Calculated properties

Compound	Space group	Functional	Result
KAm(SO₄)₂	P1̄	r2SCAN	energy above hull (E_hull) 9 meV/atom; atomisation energy per atom 4.78 eV/atom; theoretical density 4.90 g/cm³; formation energy per atom including spin-orbit coupling -2.141 eV/atom
InV(BF4)F2	P1	r²SCAN+U+rVV10	in-plane me* 0.84 m₀; density of states effective mass for electrons 0.73 m₀; effective conduction band density of states (300 K) 1.6e+19 cm^-3; spacing of the two lowest conduction bands in the spin channel of the CBM 0.94 eV; separation between the spin-up and spin-down conduction band minima 0.06 eV; effective hole mass for density of states calculations 25 m₀